DFT results

Compound  Symmetry  Method  K0 [GPa]
monoclinic Sr₃Ge₂As₄  C2/c, No. 15  DFT (r2SCAN)  46
orthorhombic Ca₂NiSi₃  Fddd, No. 70  DFT-PBEsol  76
orthorhombic VRuSi  Pnma, No. 62  DFT (r2SCAN)  202
La2AlRhO6  P21/m  DFT (r2SCAN)  189
cubic K₃AsO₃  P2₁3, No. 198  r2SCAN+rVV10  28
Ti2Ni5Pd  P3m1  DFT (r2SCAN)  210
cubic Sc₆Hf₂N₇  P4₃32, No. 212  DFT (r2SCAN)  199
CsYTe2  P63/mmc  r2SCAN+rVV10  31
trigonal TaSbO₄F₂  P3̄m1, No. 164  DFT (r2SCAN)  57
triclinic Fe₄Sb₅Te₃  P1, No. 1  DFT (r2SCAN)  59
cubic RhPdIn₂  Fm3̄m, No. 225  DFT (r2SCAN)  152
hexagonal Cs₂Sc₆Te₉  P6̄2m, No. 189  r2SCAN+rVV10  33
monoclinic Ir₉O  C2/m, No. 12  DFT (r2SCAN)  333
cubic Ni₂ZnSi  Fm3̄m, No. 225  DFT (r2SCAN)  199
thortveitite-type Mg₂As₂O₇  -  r2SCAN+rVV10  120
rhombohedral Ca₆Cd₂As₂S₅  R3̄m, No. 166  r2SCAN+rVV10  60